monoclinic C₆H₃F₃ (C2/c, No. 15), at 4.5 GPa / HSE06+D3(BJ) / electron band mass: 2.67 m₀
cubic perovskite potassium metaniobate, at 12 GPa / MVS / electron band mass: 0.41 m₀
triclinic Mg₃ZnPb₂S₄Se₂ (P1, No. 1) / HSE06 (remark: doubtful: the result may have an error that comes from the set-up or the analysis) / electron band mass: 0.43 m₀
Pb2AlNbO6 (Fm-3m), +1.2% uniaxial strain along [110] / optB88-vdW / electron band mass: 0.59 m₀